First-principles data

| Compound | Symmetry | System | Theory | Remark | Result |
|---|---|---|---|---|---|
| α-cristobalite SiO2(101) terminated by 4.9 non-geminal single silanol groups per nm² | - | reaction O-WCl4* + N2H4 → O-WCl3(NHNH2)* + HCl (co-reactant's ligand exchange; following O-H* + WCl5 → O-WCl4* + HCl; the grafted W is bonded to one O and one OH of the surface), 1.63 nm² cell | HSE06-D3(BJ)//r2SCAN+rVV10 with a ωB97M-V cluster correction | r2SCAN+rVV10 missed its lab check on barriers; other bonds change too; the saddle may be that of another motion | reverse barrier (from the adsorbed products) 0.20 eV; overall barrier (largest rise from any state to a later one, desorption included) 1.77 eV |
| WC | P-6m2, no. 187 | WC-type structure, in shear on (11-22) along [11-2-3], other stresses relaxed | DFT (r2SCAN) | - | volume change (at 1.4% shear strain) 0.1 %; volume change (at 3.5% shear strain) 0.3 %; volume change (at 7% shear strain) 0.7 %; volume change (at 10.5% shear strain) 1.2 %; volume change (at 14% shear strain) 1.7 %; volume change (at 17.5% shear strain) 2.4 % |
| the reaction Al(EtCp)(CH3)2* → Al(EtCp)(CH3)* + CH3* on Al/Ru-terminated RuAl(110) | - | - | harmonic transition-state theory on r2SCAN+rVV10//rev-vdW-DF2 | the same calculation in rev-vdW-DF2 missed its lab check on barriers; an adsorbate's ring lies on the surface, and has nearly left its metal; the slab's lower magnetic state isn't used | log10 of the forward rate constant in s⁻¹ (200 °C) 12.3; log10 of the forward rate constant in s⁻¹ (300 °C) 12.4; log10 of the forward rate constant in s⁻¹ (400 °C) 12.5; log10 of the backward rate constant in s⁻¹ (300 °C, per site at unit coverages) 10.5 |
| C2H2 adsorbate on the Si-terminated (021) surface of ZrSi2 (axis setting c < a < b) | - | - | detailed balance with unit sticking on rev-vdW-DF2 | this method missed its lab check on binding energies | log10 of the desorption rate constant in s⁻¹ (200 °C) -9.1; log10 of the desorption rate constant in s⁻¹ (300 °C) -4.5; log10 of the desorption rate constant in s⁻¹ (400 °C) -1.3 |